DFT-r2SCAN run on N-vacancy–2H complex near the interface of a Si3N4 overlayer on the polar GaN faces, interface 2 (Si3N4 on N-polar GaN(000-1)), 6.0 Å into the GaN (remark: one site in one model; a metastable level in HSE06; its depth differs with its charge; the same calculation in HSE06 missed its lab check) finished: transition level above valence band of GaN (+3/+2) = 1.68 eV, transition level above valence band of GaN (+2/+1) = 0.69 eV
TASK run on vacant O site near the boundary between HfO2 and GaN(0001), 2.1 Å inside the a-HfO2 layer, measured from interface 2 with the N-face (000-1) of GaN, site bonded to 3 Hf atoms (remark: one site in one model; the same calculation in HSE06 missed its lab check) finished: transition level above valence band of GaN (+1/0) = 2.65 eV
DFT-HSE06 run on •N≡Ga3 dangling bond with an added F, near the interface of SiO2 on polar-face GaN, interface 2 (SiO2 on N-polar GaN(000-1)), 1.1 Å into the GaN (remark: one site in one model; a lower structure may be missing; the passivant doesn't stay bonded at the defect; the defect moves or rebonds away from this site; this method missed its lab check) finished: transition level above valence band of GaN (0/-1) = 2.10 eV, transition level above valence band of GaN (-1/-2) = 2.24 eV
TASK run on vacant N site near the boundary between Al2SiO5 and GaN(0001), 3.5-Å depth in GaN relative to interface 2, (000-1) (N-polar) GaN face adjoining Al2SiO5, bonded to 4 Ga atoms (remark: one site in one model; the same calculation in HSE06 missed its lab check) finished: transition level above valence band of GaN (+1/-1) = 2.79 eV